Fe6Be2N (Fm-3m) was studied in r2SCAN meta-GGA, where its strain at the best simple match to hexagonal BN(0001) that keeps its symmetry equals 2.3 %.